DFT results

W2GaC (space group P63/mmc); PET-OMat-S (machine-learned potential); elastic modulus C44 104.2 GPa; ν_VRH 0.323; longitudinal sound speed in the polycrystalline material 4.697 km/s; aggregate shear-wave velocity VS 2.402 km/s; θD from the mean sound velocity 335.5 K
Ca4 H1 I1 N2 (space group R3̄m); PET-MAD-S 1.6+D3(BJ) (machine-learned potential); elastic modulus C44 35.53 GPa; ν_VRH 0.194; longitudinal sound speed in the polycrystalline material 5.534 km/s; aggregate shear-wave velocity VS 3.410 km/s; θD from the mean sound velocity 420.9 K
Cu1 Ta2 V1 (space group P4₂/mmc); SevenNet-0 (machine-learned potential); elastic modulus C44 38.56 GPa; highest zone-center phonon frequency of the computed cell 235.2 cm-1; ν_VRH 0.399; longitudinal sound speed in the polycrystalline material 4.404 km/s; aggregate shear-wave velocity VS 1.808 km/s; θD from the mean sound velocity 242.4 K
Mo3 Ta2 V1 (space group P4/mmm); PET-OMat-S (machine-learned potential); elastic modulus C44 33.25 GPa; ν_VRH 0.391; longitudinal sound speed in the polycrystalline material 4.882 km/s; aggregate shear-wave velocity VS 2.064 km/s; θD from the mean sound velocity 275.2 K
Ba1 Rh3 Sn2 (space group P6/mmm); SevenNet-0 (machine-learned potential); elastic modulus C44 46.05 GPa; ν_VRH 0.325; longitudinal sound speed in the polycrystalline material 4.031 km/s; aggregate shear-wave velocity VS 2.054 km/s; θD from the mean sound velocity 246.4 K
Ba1 F1 Sc1 Se2 (space group P4/mmm); PET-MAD-S 1.6 (machine-learned potential); elastic modulus C44 33.30 GPa; ν_VRH 0.229; longitudinal sound speed in the polycrystalline material 4.841 km/s; aggregate shear-wave velocity VS 2.870 km/s; θD from the mean sound velocity 327.7 K
I6 Na2 Pb1 Sr1 (space group R3); MACE-MPA-0 (machine-learned potential); elastic modulus C44 7.26 GPa; ν_VRH 0.325; longitudinal sound speed in the polycrystalline material 2.310 km/s; aggregate shear-wave velocity VS 1.175 km/s; θD from the mean sound velocity 111.7 K
Ag3 Ti1 (space group P6₃/mmc); SevenNet-l3i5 (machine-learned potential); elastic modulus C44 25.20 GPa; highest zone-center phonon frequency of the computed cell 180.7 cm-1; mixing enthalpy (reference states: Ti and Ag, both in space group P63/mmc) 92.56 meV/atom; ν_VRH 0.387; longitudinal sound speed in the polycrystalline material 3.980 km/s; aggregate shear-wave velocity VS 1.708 km/s
C2 In1 Si1 Zr4 (space group P6̄m2); SevenNet-0 (machine-learned potential); elastic modulus C44 55.98 GPa; ν_VRH 0.335; longitudinal sound speed in the polycrystalline material 5.620 km/s; aggregate shear-wave velocity VS 2.797 km/s; θD from the mean sound velocity 359.9 K
C3 Mo1 Si1 Ti1 (space group P3m1); PET-OMat-S (machine-learned potential); elastic modulus C44 39.75 GPa; ν_VRH 0.353; longitudinal sound speed in the polycrystalline material 7.510 km/s; aggregate shear-wave velocity VS 3.574 km/s; θD from the mean sound velocity 520.4 K
Al1 In5 Ir4 Ni2 (space group I4/mmm); MACE-MPA-0 (machine-learned potential); elastic modulus C44 70.78 GPa; ν_VRH 0.369; longitudinal sound speed in the polycrystalline material 4.233 km/s; aggregate shear-wave velocity VS 1.930 km/s; θD from the mean sound velocity 256.7 K
CaRhGa (space group P4/nmm); MACE-MPA-0 (machine-learned potential); elastic modulus C44 22.39 GPa; ν_VRH 0.285; longitudinal sound speed in the polycrystalline material 3.998 km/s; aggregate shear-wave velocity VS 2.192 km/s; θD from the mean sound velocity 262.5 K
Fe1 Ni1 Si2 Zr1 (space group I4̄m2); MACE-MPA-0 (machine-learned potential); elastic modulus C44 103.9 GPa; ν_VRH 0.275; longitudinal sound speed in the polycrystalline material 6.709 km/s; aggregate shear-wave velocity VS 3.739 km/s; θD from the mean sound velocity 516.5 K
LaLuCu2O2Se2 (space group P4mm); SevenNet-0 (machine-learned potential); elastic modulus C44 8.15 GPa; ν_VRH 0.380; longitudinal sound speed in the polycrystalline material 3.789 km/s; aggregate shear-wave velocity VS 1.666 km/s; θD from the mean sound velocity 217.5 K
Ni1 Zr3 (space group P4/mmm); MACE-MPA-0 (machine-learned potential); elastic modulus C44 46.10 GPa; ν_VRH 0.355; longitudinal sound speed in the polycrystalline material 4.699 km/s; aggregate shear-wave velocity VS 2.225 km/s; θD from the mean sound velocity 275.4 K
Mg4 O5 Zn1 (space group I4/mmm); PET-OMat-S (machine-learned potential); elastic modulus C44 125.4 GPa; ν_VRH 0.227; longitudinal sound speed in the polycrystalline material 8.428 km/s; aggregate shear-wave velocity VS 5.009 km/s; θD from the mean sound velocity 772.7 K
Mn2 Mo1 Pt1 (space group P4/mmm); PET-OMat-S (machine-learned potential); elastic modulus C44 142.0 GPa; ν_VRH 0.167; longitudinal sound speed in the polycrystalline material 4.415 km/s; aggregate shear-wave velocity VS 2.792 km/s; θD from the mean sound velocity 381.3 K
C2 Lu4 P1 Sn1 (space group P6̄m2); PET-OMat-S (machine-learned potential); elastic modulus C44 47.03 GPa; ν_VRH 0.257; longitudinal sound speed in the polycrystalline material 4.071 km/s; aggregate shear-wave velocity VS 2.327 km/s; θD from the mean sound velocity 285.4 K
Cd1 S5 Se1 Zn5 (space group P3m1); PET-MAD-S 1.6 (machine-learned potential); elastic modulus C44 23.44 GPa; ν_VRH 0.318; longitudinal sound speed in the polycrystalline material 4.888 km/s; aggregate shear-wave velocity VS 2.524 km/s; θD from the mean sound velocity 304.9 K
Ba5 In1 (space group P4/mmm); MACE-MPA-0 (machine-learned potential); elastic modulus C44 7.76 GPa; ν_VRH 0.276; longitudinal sound speed in the polycrystalline material 2.342 km/s; aggregate shear-wave velocity VS 1.303 km/s; θD from the mean sound velocity 113.8 K
Co1 Ge1 Nb1 (space group P4/nmm); MACE-MPA-0 (machine-learned potential); elastic modulus C44 45.55 GPa; ν_VRH 0.360; longitudinal sound speed in the polycrystalline material 5.535 km/s; aggregate shear-wave velocity VS 2.585 km/s; θD from the mean sound velocity 355.6 K
Cd1 Mg1 S1 Te1 (space group R3m); PET-OMAD-S (machine-learned potential); elastic modulus C44 10.83 GPa; ν_VRH 0.358; longitudinal sound speed in the polycrystalline material 3.820 km/s; aggregate shear-wave velocity VS 1.797 km/s; θD from the mean sound velocity 197.6 K
Pd1 S2 V1 (space group P6̄m2); PET-OMat-S (machine-learned potential); elastic modulus C44 27.37 GPa; ν_VRH 0.311; longitudinal sound speed in the polycrystalline material 5.421 km/s; aggregate shear-wave velocity VS 2.837 km/s; θD from the mean sound velocity 374.4 K
Ca3PBr3 (space group Pm-3m); HSE06 hybrid DFT; elastic modulus C44 19.72 GPa; ν_VRH 0.228; longitudinal sound speed in the polycrystalline material 4.775 km/s; aggregate shear-wave velocity VS 2.835 km/s; θD from the mean sound velocity 303.9 K
F1 H2 Li3 (space group P3̄m1); PET-MAD-S 1.6 (machine-learned potential); elastic modulus C44 40.18 GPa; ν_VRH 0.134; longitudinal sound speed in the polycrystalline material 8.650 km/s; aggregate shear-wave velocity VS 5.625 km/s; θD from the mean sound velocity 916.6 K
Sn1 Zn1 Zr2 (space group I4/mmm); MACE-MPA-0 (machine-learned potential); elastic modulus C44 68.19 GPa; ν_VRH 0.338; longitudinal sound speed in the polycrystalline material 4.292 km/s; aggregate shear-wave velocity VS 2.125 km/s; θD from the mean sound velocity 260.1 K
Cr1 Fe4 Pt1 (space group F4̄3m); GGA-PBEsol (remark: doubtful); elastic modulus C44 136.2 GPa; maximum spin magnetic moment on a single atom 2.259 Bohr magnetons; ν_VRH 0.245; longitudinal sound speed in the polycrystalline material 5.734 km/s; aggregate shear-wave velocity VS 3.332 km/s; θD from the mean sound velocity 484.1 K
Pd4CuIn3 (space group P4/mmm); PET-MAD-S 1.6 (machine-learned potential); elastic modulus C44 56.52 GPa; ν_VRH 0.402
Ge2 Ti1 W1 (space group P6̄m2); PET-OMAD-S (machine-learned potential); elastic modulus C44 156.8 GPa; ν_VRH 0.323; longitudinal sound speed in the polycrystalline material 4.961 km/s; aggregate shear-wave velocity VS 2.536 km/s; θD from the mean sound velocity 338.1 K
F1 Na2 Sb1 Sr1 (space group P4/mmm); PET-MAD-S 1.6 (machine-learned potential); elastic modulus C44 27.02 GPa; ν_VRH 0.166; longitudinal sound speed in the polycrystalline material 4.654 km/s; aggregate shear-wave velocity VS 2.946 km/s; θD from the mean sound velocity 339.4 K
O6 Pb1 S1 W1 (space group P3); SevenNet-0 (machine-learned potential); elastic modulus C44 11.32 GPa; ν_VRH 0.364; longitudinal sound speed in the polycrystalline material 2.972 km/s; aggregate shear-wave velocity VS 1.376 km/s; θD from the mean sound velocity 184.7 K
Ag1 Co7 (space group P4/mmm); EAM (force field); elastic modulus C44 92.78 GPa; ν_VRH 0.364; longitudinal sound speed in the polycrystalline material 5.049 km/s; aggregate shear-wave velocity VS 2.333 km/s; θD from the mean sound velocity 341.9 K